Computed values

1. Pd_Ti defect at a depth of 4.2 Å in Si-terminated C49-TiSi2(021), a shortest, c intermediate, b longest axis: BEEF-vdW on rescaled rev-vdW-DF2 geometries (remark: the same calculation in rev-vdW-DF2 missed its lab check on pure metals; the real surface would probably be partly covered by its own adatoms) substitution energy of Pd for Ti relative to bulk Pd and bulk Ti 2.61 eV, segregation energy relative to the equivalent site 4.5 Å below the surface (negative if this site is favored) 0.07 eV
2. Ru/Si-terminated CsCl-type RuSi(110) with one Ru atom replaced by Sc at a depth of 4.2 Å: RPBE on rescaled rev-vdW-DF2 geometries (remark: the same calculation in rev-vdW-DF2 missed its lab check on pure metals) substitution energy of Sc for Ru relative to bulk Sc and bulk Ru 1.41 eV